Simulation summary

At the r2SCAN level, Sr₂LaTaO₆ (I4/m, No. 87) shows a volume per atom of 15.2 Å^3/atom.
According to r2SCAN, VCoGa₈ (Fd-3m, No. 227) has a formation energy of -0.12 eV/atom.
At the r2SCAN+U level, LaMn₃Cr₄O₁₂ (C2/c, No. 15) shows a total magnetic moment per atom of 1.20 μB/atom.
At the HSEsol level, potassium hexabromoplatinate (P2₁/c, No. 14) shows a theoretical smallest direct gap of 2.47 eV, a theoretical E_g^SOC of 2.43 eV, a mass density of 4.60 g/cm³ and an energy above the lowest-energy combination of other phases of -95 meV/atom. Measurements on K2PtBr6 (Fm-3m) find a density of 4.54 g/cm³.
At the r2SCAN+rVV10 level, aluminium selenide (Imm2, No. 44) shows a total magnetic moment per atom of 0.00 μB/atom.
According to r2SCAN+U, NiTaO₄ (P2₁/c, No. 14) has a mass density of 7.82 g/cm³ and an energy above the lowest-energy combination of other phases of 107 meV/atom.
At the PBEsol level, Tl₂CdSnTe₄ (I-42m, No. 121) shows a theoretical band gap E_g of 0.00 eV.
At the r2SCAN level, LaFe2GeP (I4mm) shows a formation energy of -0.66 eV/atom.